| Compound | Space group | Theory | Result |
|---|---|---|---|
| ZrSiS | #129 | r²SCAN | ⟨V_Bader⟩(Zr) 12.9 Å3; ⟨V_Bader⟩(Si) 17.5 Å3; ⟨V_Bader⟩(S) 20.9 Å3 |
| Sc₃HfZr | #12 | r²SCAN | occupation n_3d per Sc atom 1.8; mean energy of the filled scandium 3d states measured from the Fermi level -0.94 eV; occupation n_5d per Hf atom 3.2; mean energy of the filled hafnium 5d states measured from the Fermi level -1.13 eV; occupation n_4d per Zr atom 3.3; mean energy of the filled zirconium 4d states measured from the Fermi level -1.21 eV |